Simulation summary

## Si diffusion along the (20-21)[1-210] symmetric tilt grain boundary in hcp Ru
r2SCAN meta-GGA results
remark: this method missed its lab check
diffusion activation energy along [1-210], including any defect formation: 2.89 eV
diffusion activation energy along [10-1-4], including any defect formation: 4.10 eV
change in diffusion activation energy from bulk to boundary (direction of lowest activation energy): -1.43 eV
segregation-corrected activation energy difference, Qgb + E_seg − Q_bulk (easiest direction): -2.09 eV

## B diffusion along the Σ5 (001) twist grain boundary in fcc Ir
r2SCAN meta-GGA results
remark: this method missed its lab check; may depend on the cell's width
diffusion activation energy along [310], including any defect formation: 1.71 eV
change in diffusion activation energy from bulk to boundary (direction of lowest activation energy): -0.69 eV
segregation-corrected activation energy difference, Qgb + E_seg − Q_bulk (easiest direction): -2.06 eV

## intragranular diffusion of Ti in bulk Rh
DFT (PBEsol) results
remark: the same calculation in r2SCAN missed its lab check
activation enthalpy of diffusion, including any defect formation enthalpy: 4.07 eV

## in-plane Mg diffusion in the Σ5 (210)/[001] symmetric tilt GB of BCC Mo
RPBE results
remark: the same calculation in r2SCAN missed its lab check; may depend on the cell's width
diffusion activation energy along [001], including any defect formation: 2.64 eV
diffusion activation energy along [1-20], including any defect formation: 3.05 eV
change in diffusion activation energy from bulk to boundary (direction of lowest activation energy): -1.22 eV
segregation-corrected activation energy difference, Qgb + E_seg − Q_bulk (easiest direction): -1.81 eV

## sulfur interfacial diffusion at the coincidence-lattice interface of Ir(111) against O-terminated SiO2 α-quartz (0001), commensurate 13:4 interface supercell, rotated 13.9°, SiO2 strained -0.4%/-0.4%
RPBE results
remark: the same calculation in r2SCAN missed its lab check; an idealized interface
diffusion activation energy along [-101], including any defect formation: 1.77 eV
diffusion activation energy along [1-21], including any defect formation: 1.77 eV
change in diffusion activation energy from bulk to boundary (direction of lowest activation energy): -0.86 eV
segregation-corrected activation energy difference, Qgb + E_seg − Q_bulk (easiest direction): -3.74 eV

## C diffusion along the coincidence interface of Cu(111) with two sheets of 2H-MoS2, commensurate 19:12 interface supercell, rotated 6.6°, MoS2 strained -0.2%/-0.2%
r2SCAN+rVV10 results
remark: the same calculation in r2SCAN missed its lab check; an idealized interface
diffusion activation energy along [-101], including any defect formation: 0.97 eV
diffusion activation energy along [1-21], including any defect formation: 0.97 eV
change in diffusion activation energy from bulk to boundary (direction of lowest activation energy): -0.22 eV
segregation-corrected activation energy difference, Qgb + E_seg − Q_bulk (easiest direction): -0.45 eV

## diffusion of Ti along the Σ11 (332)[1-10] symmetric tilt GB in fcc Al
RPBE results
remark: the same calculation in r2SCAN missed its lab check
diffusion activation energy along [1-10], including any defect formation: 1.31 eV
diffusion activation energy along [11-3], including any defect formation: 1.90 eV

## nitrogen interfacial diffusion at the coincidence-lattice interface of Rh(111) against O-terminated SiO2 α-quartz (0001), commensurate 13:4 interface supercell, rotated 13.9°, SiO2 strained -1.5%/-1.5%
DFT (PBEsol) results
remark: the same calculation in r2SCAN missed its lab check; an idealized interface; some host atoms leave their sites in the lowest form
diffusion activation energy along [-101], including any defect formation: 0.90 eV
diffusion activation energy along [1-21], including any defect formation: 0.90 eV
change in diffusion activation energy from bulk to boundary (direction of lowest activation energy): -0.50 eV
segregation-corrected activation energy difference, Qgb + E_seg − Q_bulk (easiest direction): -1.32 eV